AgMnSe2 [I-42d] by r2SCAN meta-GGA → incompressibility 54 GPa
Pd5ZnS [P4/mmm] by r2SCAN meta-GGA → incompressibility 163 GPa
PbSn5O12 [Cmmm] by r2SCAN+rVV10 → incompressibility 201 GPa
Pt2Ag5H4 [Cmmm] by r2SCAN+D4 → incompressibility 76 GPa
ThNi2Si2 [P4/nmm] by r2SCAN meta-GGA → incompressibility 162 GPa
Cu4Se5S [Pmmn] by r2SCAN meta-GGA → incompressibility 72 GPa
TiCu4Si [Cmcm] by r2SCAN meta-GGA → incompressibility 160 GPa
TlBi [Pmma] by r2SCAN+rVV10 → incompressibility 30 GPa
Nd3Ni2TaO9 [P21/c] by r2SCAN+U → incompressibility 167 GPa
La6Ni6P16S [R3m] by r2SCAN meta-GGA → incompressibility 104 GPa
Pd2BeSi [P2_1] by r2SCAN meta-GGA → incompressibility 179 GPa
YSc2Se3 [P-3m1] by r2SCAN meta-GGA → incompressibility 86 GPa